Formula, Symmetry, Case, Functional, Remark, Result
an extra Sc atom in amorphous InGaZnO4, -, Fermi level at mid-gap, PBEsol on r²SCAN geometries, not checked against measurements; a learned potential made the glass, energetically favoured charge state 3 e
potassium interstitial in amorphous SrTiO3, -, E_F = E_CBM − E_g/2, r²SCAN+rVV10 on r²SCAN geometries, not checked against measurements; a learned potential made the glass, energetically favoured charge state 1 e
silicon, Fd-3m, "positive (interstitial-type) Frank partial with an Cu interstitial, Burgers vector 1/3⟨111⟩, line along ⟨110⟩, fault plane (111), core structure: 5/7 ring, with every atom fourfold, one defect per 15.4 Å of line", HSE06 on r²SCAN geometries, not checked against measurements, "lowest-formation-energy charge state in the dislocation core, E_F at midgap 1 e; stable q (bulk site, E_F − E_V = E_g/2) 1 e; core-site defect level (+1/0) above bulk E_v 0.74 eV; (+1/0) transition level above the bulk valence band maximum for the defect in bulk material 1.05 eV"
one extra Sr atom in 7% F fluorosilicate glass (SiOF), -, E_F = E_CBM − E_g/2, PBEsol on r²SCAN geometries, not checked against measurements; the glass is a bond-switching model, energetically favoured charge state 2 e
an extra Cu atom in organosilicate glass (SiCOH) with one methyl group to three Si, -, Fermi level at mid-gap, DFT (r2SCAN), not checked against measurements; the glass is a bond-switching model, energetically favoured charge state 1 e
an extra Li atom in amorphous Al2SiO5, -, Fermi level at mid-gap, DD-PBE0 on r²SCAN geometries, not checked against measurements; a learned potential made the glass, energetically favoured charge state 1 e
indium interstitial in amorphous Al3O3N, -, E_F = E_CBM − E_g/2, DFT (r2SCAN), not checked against measurements; a learned potential made the glass, energetically favoured charge state 1 e
lithium interstitial in amorphous GeO2, -, E_F = E_CBM − E_g/2, DD-PBE0 on r²SCAN geometries, not checked against measurements; a learned potential made the glass, energetically favoured charge state 1 e
an extra Na atom in amorphous Y2O3, -, Fermi level at mid-gap, DFT (r2SCAN), not checked against measurements; a learned potential made the glass, energetically favoured charge state 1 e
one extra Ge atom in 7% F fluorosilicate glass (SiOF), -, E_F = E_CBM − E_g/2, DFT (r2SCAN), not checked against measurements; the glass is a bond-switching model; no lower charge was tried, energetically favoured charge state 1 e
an extra Ga atom in amorphous In2O3, -, Fermi level at mid-gap, PBEsol on r²SCAN geometries, not checked against measurements; a learned potential made the glass, energetically favoured charge state 3 e
cesium interstitial in amorphous InGaZnO4, -, E_F = E_CBM − E_g/2, r²SCAN+rVV10 on r²SCAN geometries, not checked against measurements; a learned potential made the glass, energetically favoured charge state 1 e
an extra Cd atom in organosilicate glass (SiCOH) with CH2 as a quarter of its bridges, -, Fermi level at mid-gap, HSE06 on r²SCAN geometries, not checked against measurements; the glass is a bond-switching model; no lower charge was tried, energetically favoured charge state 0.00 e
tin interstitial in amorphous Si3N4, -, E_F = E_CBM − E_g/2, r²SCAN+rVV10 on r²SCAN geometries, not checked against measurements; a learned potential made the glass; no lower charge was tried; the guest binds to a flaw of the glass in some cells, energetically favoured charge state 0.00 e
single In impurity atom in amorphous BN with sp² bonding, -, E_F = E_CBM − E_g/2, HSE06 on r²SCAN geometries, not checked against measurements; the glass is a bond-switching model, energetically favoured charge state 1 e
gallium arsenide, F-43m, "zinc interstitial at the Ga-core 90-degree Shockley partial, Burgers vector 1/6⟨112⟩, line along ⟨110⟩, glide plane (111), core structure: glide set, with the double-period reconstruction, one defect per 16.0 Å of line", HSE06 on r²SCAN geometries, not checked against measurements, "lowest-formation-energy charge state in the dislocation core, E_F at midgap 2 e; stable q (bulk site, E_F − E_V = E_g/2) 2 e; (+2/0) transition level above the bulk valence band maximum for the defect in bulk material 0.78 eV"